Simulation summary

Co$_{3}$Cu (space group P4/mmm)
functional: EAM (force field)
incompressibility: 158 GPa

InGaSe$_{2}$ (space group R3m)
functional: PBE+D3
incompressibility: 30 GPa

GaAlAsSb (space group R3m)
functional: DFT-PBEsol
incompressibility: 58 GPa

Hf3NbO8 (space group P4/mmm)
functional: MACE-MPA-0 (machine-learned potential)
incompressibility: 265 GPa

Al$_{3}$P$_{2}$As (space group I$\bar{4}$m2)
functional: rev-vdW-DF2
incompressibility: 78 GPa

Hg$_{3}$S$_{2}$Se (space group Imm2)
functional: Stillinger-Weber (force field)
incompressibility: 62 GPa

In$_{2}$GaAlSb$_{4}$ (space group Cm)
functional: DFT-PBE
incompressibility: 41 GPa

MnCrO$_{3}$ (space group R3)
functional: PET-OMat-S (machine-learned potential)
incompressibility: 174 GPa

MgCdTe$_{2}$ (space group P3m1)
functional: DFT-PBEsol
incompressibility: 40 GPa

Sc$_{2}$AlGaAs$_{4}$ (space group P4/mmm)
functional: PET-MAD-S 1.6 (machine-learned potential)
incompressibility: 82 GPa

PtCo$_{3}$Si$_{4}$ (space group Pm)
functional: PET-OMat-S (machine-learned potential)
incompressibility: 184 GPa

molybdenum (space group Im$\bar{3}$m)
functional: DFT-PBEsol
incompressibility: 281 GPa
experiment: bulk modulus = 273 GPa (bcc, 298 K)